Computed values

With r²SCAN+rVV10, we obtain for a slab model of the orthorhombic Pca21 ZrO2 (001) surface (free-standing, 2 cation layers) (polar axis [001], coverage of 2 H2O per 27 Å² on each face, with 1 H⁺ per 27 Å² shifted from the positive face to the negative face) (remark: not checked against measurements) a mean cation Bader charge QB in cation layer 1 from the positively polarised surface of 2.69 e and a mean cation Bader charge QB in cation layer 2 from the positively polarised surface of 2.69 e. With r²SCAN+rVV10, we obtain for a vacuum-separated HfO2 (-111) slab containing 5 cation layers and constructed from the monoclinic structure (space group P21/c) (εxx = εyy = -3%, clean slab) (remark: not checked against measurements) an average cation Bader charge in cation layer 1 from the surface (averaged over both surfaces) of 2.62 e, an average cation Bader charge in cation layer 2 from the surface (averaged over both surfaces) of 2.64 e and an average cation Bader charge in cation layer 3 from the surface (averaged over both surfaces) of 2.64 e. With r²SCAN+rVV10, we obtain for a vacuum-separated Hf0.5Zr0.5O2 (111) slab containing 8 cation layers and constructed from the monoclinic structure (space group P21/c) (cations ordered in alternating Hf and Zr planes, 4 H2O per surface, in-plane cell area 49 Å²) (remark: not checked against measurements; sensitive to the arrangement of H) a mean QTAIM charge of the cations in cation plane 1 from the surface with the higher vacuum level of 2.67 e, a mean QTAIM charge of the cations in cation plane 2 from the surface with the higher vacuum level of 2.66 e, a mean QTAIM charge of the cations in cation plane 3 from the surface with the higher vacuum level of 2.66 e, a mean QTAIM charge of the cations in cation plane 4 from the surface with the higher vacuum level of 2.66 e, a mean QTAIM charge of the cations in cation plane 5 from the surface with the higher vacuum level of 2.66 e and a mean QTAIM charge of the cations in cation plane 6 from the surface with the higher vacuum level of 2.66 e.